Simulation summary

Calculations on PbSnO3 in its defect-pyrochlore form (stress σ = 0) with DFT (LDA) (remark: not checked against measurements; the defect-pyrochlore cell's phonons weren't tested) yield a total energy with respect to the perovskite phase of 328.1 meV per formula unit.
With HSE06-D3(BJ)//r²SCAN+rVV10, we obtain for the reaction [C2H5O]* + Hf(NMe2)4 → NMe2* + [C2H5O]Hf(NMe2)3 (Hf(NMe2)4 = tetrakis(dimethylamido)hafnium) at a full inhibitor layer of ethanol (bound by EtOH + OH* → C2H5O* + H2O; 5.4 per nm²) on amorphous Al2O3 with 7.2 OH per nm² (1.11 nm² cell) (remark: not checked against measurements; one patch of a glass that a learned potential made; the separated products may be too high; the slab has a lower form) a ΔE, separated reactants → separated products of 0.97 eV.
Calculations on the ligand transfer F* + Al(CH3)3 → CH3* + AlF(CH3)2, which hands CH3 to the added Zr atom (originally bonded to 6 F) on β-ZrF4(100) with one additional formula unit of ZrF4 (1.54 nm² surface cell) with r²SCAN+rVV10 (remark: the product has a lower form) yield a C-Zr distance of the newly formed bond in the product of 2.17 Å.
Calculations on the Nb-O bond-breaking step in wet etching of Nb2O5 (modeled by the NbO(OH)2-ONbO(OH)2 cluster) by liquid water (hydrolytic cleavage in neat water with 3 additional explicit waters) with PBE0-D3(BJ)/SMD//B3LYP-D4 (remark: this method missed its lab check; the metal has fewer neighbors than in many solids, so may react far more easily than its film; the metal may hold too few waters; ωB97M-V's barriers on metals are below measured ones; forms with a further bridge, which can be much lower, were left out) yield a Gibbs energy of activation at 25 °C taken as the largest increase from the reactants or any preceding minimum of 41.1 kJ/mol and a log10(k_Eyring/s⁻¹) per bond at 25 °C in pure water of 5.6.
Calculations on a free pair of neutral sulfur and tin atoms (minimum-energy electronic state among those found) with scalar-relativistic r²SCAN yield an excitation energy from the lowest to the next electron configuration found at 0.4 Å of 0.92 eV, an excitation energy from the lowest to the next electron configuration found at 0.45 Å of 0.03 eV, an excitation energy from the lowest to the next electron configuration found at 0.5 Å of 0.04 eV and an excitation energy from the lowest to the next electron configuration found at 0.6 Å of 0.23 eV.
With DFT (r2SCAN), we obtain for an O atom (bonded to 1 Ga and 3 Zn; 3.08 Å from the defect) at an O vacancy holding one H (charge +1; as H on metal; the missing O was bonded to 1 Ga and 2 Zn; nearest metals Ga at 1.7 Å, Zn at 1.9 Å, Zn at 2.9 Å, Ga at 3.4 Å and Zn at 3.4 Å) in amorphous InGaZnO_x (In/Ga/Zn molar ratio 1/1/4) (remark: not checked against measurements; a learned potential made the glass; without the cell's charged background, about 0.2 eV higher per unit of positive charge; with the core hole its sign may differ) an O 1s BE shift (initial state only) vs. mean O BE of the defect-free film of 0.41 eV and an O 1s BE shift (initial state only, same atom, defective minus pristine) of 0.14 eV.
With DFT (r2SCAN), we obtain for the platinum vacancy at a coherent twin boundary with (111) as the twin plane in cubic Pt (Fm-3m) (remark: not checked against measurements) a ΔE_seg (site adjacent to the fault plane, nearest position, negative = segregation favored) of 0.083 eV and a minimum segregation energy among sites near the fault, negative if attractive of -0.036 eV.
With ωB97X-D3(BJ), we obtain for gaseous SiF(NMe2)2⁺ (singlet, cation of: bis(dimethylamido)fluorosilicon) a zero point energy (ZPE) of 4.690 eV.
Calculations on an O atom (bonded to 2 In and 1 Ga; 1.84 Å from the defect) at an O vacancy holding two H (charge +2; as one H on metal and a hydroxyl; the missing O was bonded to 3 In; nearest metals In at 1.9 Å, In at 2.1 Å, In at 2.3 Å, In at 3.1 Å and Ga at 3.3 Å) in amorphous InGaZnO_x (In/Ga/Zn molar ratio 2/1/1) with HSE06 on r²SCAN geometries (remark: such values missed their lab check; a learned potential made the glass; the sign means little, as η is near 1) yield a ¹⁷O C_Q of 3.59 MHz.
Calculations on PH3 adsorbed on bare wurtzite ZnO(10-10) (coverage 0.75 per nm², intact) with ωB97M-V//r²SCAN+rVV10 (remark: not checked against measurements) yield an adsorption energy E_ads (negative = exothermic) of -0.96 eV.
With rev-vdW-DF2//r²SCAN+rVV10, we obtain for bis(cyclopentadienyl)ruthenium adsorbed on bare Cu(111) (0.88 nm² cell) (remark: this method missed its lab check on desorption) an E_ads of the molecule (negative = bound) of -0.57 eV.
Calculations on the gas-phase dissociative ionization e⁻ + Co(acac) → Co⁺ + acac + 2 e⁻ (acac: acetylacetonato) with ωB97M-V//ωB97X-D3(BJ) (remark: not checked against measurements) yield an Eth (thermochemical, 0 K) of 11.15 eV.
Calculations on the reaction Ru(tmm)(CO)3 → Ru(tmm)(CO)2* + CO (Ru(tmm)(CO)3 = tricarbonyl(trimethylenemethane)ruthenium) on a-SiO2 (4.1 Si-CH3/nm²) (1.45 nm² supercell) with ωB97M-V//r²SCAN+rVV10 (remark: r2SCAN+rVV10 missed its lab check on barriers; may include the release of crowding strain; one patch of a glass that a learned potential made; the saddle may be that of another motion; the slab may have a lower form) yield an Ea from the adsorbed state of 1.63 eV and a saddle-point energy relative to the isolated reactants of 1.05 eV.
With ωB97X-D3(BJ), we obtain for gaseous HfCl4(py)⁺ (doublet, cation of: tetrachloro(pyridine)hafnium) a Hirshfeld charge q(Hf) of 0.67 e, a lowest net atomic charge on Cl from Hirshfeld population analysis of -0.10 e, a maximum Cl partial atomic charge (Hirshfeld) of 0.06 e, a Hirshfeld charge on the pyridine ligand of 0.46 e, a Hf Hirshfeld spin population of 0.01 and a minimum Hirshfeld spin population on any Cl atom of 0.00.
Calculations on an isolated pair of neutral Ca and Tl atoms (lowest electronic state found, classical scattering by the repulsive part of the potential, by centre-of-mass energy) with scalar-relativistic ωB97M-V (remark: not checked against measurements) yield a diffusion cross-section Q⁽¹⁾ at E = 100 eV of 4.90 Å², a diffusion cross-section Q⁽¹⁾ at E = 300 eV of 2.95 Å², a diffusion cross-section Q⁽¹⁾ at E = 1000 eV of 1.59 Å² and a diffusion cross-section Q⁽¹⁾ at E = 3000 eV of 0.832 Å².
Calculations on the reaction 1/4 TiSi2(s) + Ti(CH3)Cl3(g) → 1/2 SiC(s) + 1/2 TiC(s) + 3/4 TiCl4(g) + 3/2 H2(g) with rev-vdW-DF2 (remark: this method missed its lab check, putting depositions too far uphill) yield a ΔEel for the reaction of -0.47 eV, a reaction Gibbs energy at 200 °C with all gaseous species at partial pressures of 1 bar of -1.20 eV, a reaction Gibbs energy at 300 °C with all gaseous species at partial pressures of 1 bar of -1.30 eV and a reaction Gibbs energy at 400 °C with all gaseous species at partial pressures of 1 bar of -1.40 eV.
Calculations on Ta(HI)NI3 adsorbed on N-terminated ε-TaN(10-11) with rev-vdW-DF2 (remark: this method missed its lab check; some starts fell apart, so it may be short-lived) yield a formation energy taking Ta(s), HI(g), NH3(g) and H2(g) as the reference states of -6.78 eV.
Calculations on the vacancy–fluorine complex (V(O)–F(O)) in monoclinic HfO2 (P21/c) (charge 0, spin 1/2, on the O site with 4 Hf at a mean 2.20 Å and the O site with 3 Hf at a mean 2.08 Å, about C1 symmetry, nucleus: Hf with 6 O at 2.08 to 2.23 Å, 3.28 Å from the atom with the most spin) with hybrid DFT (HSE06) (remark: hardly checked against measurements for such a metal; the orbital term is left out, and may be large; the isotropic part lacks core polarization) yield an isotropic hyperfine coupling constant of ¹⁷⁷Hf of -22.1 MHz and a ¹⁷⁷Hf anisotropic hyperfine parameter b (A∥ = a + 2b) of 6.38 MHz.
With RPBE ΔSCF on r²SCAN+rVV10 geometries, we obtain for an O atom (bonded to C, and to Ti of the surface; accepting an H bond from O) of intact adsorbed hexafluoroacetylacetone (enol) on (111) surface of TiN with a full oxygen overlayer where the next nitrogen layer would lie and hydrogen on every third oxygen atom (θ = 1.08 nm⁻²) (remark: not checked against measurements; an idealized termination; a bond of the surface opens) a core-level O 1s binding-energy shift (relative to O bonded to C in gaseous Hhfac, after adding the adsorbate-free surface's work function) of -3.89 eV.
With PBEsol + Boltzmann transport with a constant relaxation time, we obtain for hexagonal Rh6SrAs4 (P-6m2) (r2SCAN-optimized geometry) (remark: the same calculation in r2SCAN missed its lab check on Hall coefficients for a constant mean free path; a component's sign depends on the scattering that is assumed) an ordinary RH at 295 K (H ∥ a, low-field limit, negative if electron-like) of -1.61 ×10⁻¹⁰ m³/C, an ordinary part of the weak-field Hall coefficient at 295 K for H//c (RH < 0 if electron-like) of 0.370 ×10⁻¹⁰ m³/C and an ordinary RH at 295 K (low-field limit, directional average, negative if electron-like) of -0.950 ×10⁻¹⁰ m³/C.
With binary-encounter-Bethe (BEB) theory on Hartree-Fock orbitals with an ωB97M-V threshold, we obtain for gaseous Ru(CO)(NH3) (name: ammine(carbonyl)ruthenium) (remark: not checked against measurements; Hartree-Fock's electronic state may differ from DFT's) a peak electron-impact total ionization cross section (TICS) of 12.9 Å² and an electron kinetic energy at the ionisation cross-section peak (E_peak) of 76 eV.
Calculations on an interstitial Ru atom in amorphous hydrogenated silicon nitride, a-SiN:H, containing 20 at.% H (lowest-energy site per supercell, averaged over supercells) with DD-PBE0 on r²SCAN geometries (remark: not checked against measurements; the glass is a bond-switching model; charge or spin leaves the guest in some cells; the guest binds to a flaw of the glass in some cells; this method may prefer other sites; an electronic state is unsure) yield a (+4/+3) defect level above the top of the valence band of 0.27 eV.
With RPBE ΔSCF on r²SCAN+rVV10 geometries, we obtain for a Zn atom (in C2H5Zn; bonded to C, and to 3 Si and 2 Co of the surface) of reacted ZnEt2 (split into C2H5Zn (on Co and Si) and C2H5 (on Si)) on CoSi2(111) (bare, Si-Co-Si termination) (θ = 0.91 nm⁻²) (remark: not checked against measurements; other products may be lower) a core-level Zn 2p3/2 binding-energy shift (relative to Zn bonded to 2 C in gaseous ZnEt2, after adding the adsorbate-free surface's work function) of -2.35 eV.
With RPBE, we obtain for fluorite-type Ga2Pt (Fm-3m) (remark: not checked against measurements) a Drude plasma frequency squared, (ħω_p,D)² of 61.5 eV².